{"compound": "YRuIn3", "space_group": "Pm-3m, cubic", "method": "HSE06 hybrid DFT", "electronic density of states near the Fermi level (within about 0.4 eV) [states/eV per atom]": 0.337}